Simulation summary

## CuAu-ordered GaAlN2 in P-4m2, temperature: 300, grain: 20
Boltzmann equation in r2SCAN results
average κ<sub>L</sub> at room temperature (BTE, r2SCAN): 145.24 W/m-K
300 K lattice thermal conductivity (LTC) in the lowest-κ direction from r2SCAN Boltzmann transport calculations: 118.61 W/m-K
r2SCAN Boltzmann-transport lattice thermal conductivity anisotropy (highest/lowest direction) at room temperature: 1.34
mean ratio of phonon line width to phonon frequency at room temperature (DFT-BTE, r2SCAN): 0.30 %
fractional contribution of intermode tunnelling to κ<sub>ph</sub> at room temperature from the phonon Boltzmann equation in r2SCAN: 0.00 %
r²SCAN κ<sub>l</sub>,avg at room temperature and grain size d = 20 nm: 18.1 W/m-K